DFT-HSE06 predicts that NaCa$_{2}$Sb (R$\bar{3}$m) has a total magnetic moment per atom of 0.00 μB per atom.
DFT-r2SCAN gives Zr3V2Si3C (P63/mcm) a total magnetic moment per atom of 0.00 μB per atom.
HSE06+D3 gives Sc$_{3}$AsSe$_{2}$Br$_{2}$ (Immm) a total magnetic moment per atom of 0.00 μB per atom.
r2SCAN+rVV10 gives TcOF$_{5}$ (Pna2$_{1}$) a total magnetic moment per atom of 0.00 μB per atom.